Within hybrid DFT (HSE06), Au<sub>2</sub>NiSb<sub>6</sub>(11-20) (space group P-31m) (6.8 Å thick layer) is found to have an electron affinity χ of 4.97 eV.

Al<sub>2</sub>Cu<sub>5</sub>(0001) (space group R-3m) (14.3 Å thick layer) was studied in EAM (force field), where its surface energy σ equals 1.39 J/m2.

Within DFT (PBEsol), Mg2Zn4Se2S3Te (space group Cm) is found to have an electron effective mass m* of 0.15 mₑ.

Within SCAN+rVV10, Ag<sub>3</sub>Au<sub>2</sub>(10-11) (space group R-3m) (9.9 Å thick layer) (remark: doubtful: it includes the strain energy of another functional's geometry) is found to have a surface energy σ of 1.30 J/m2.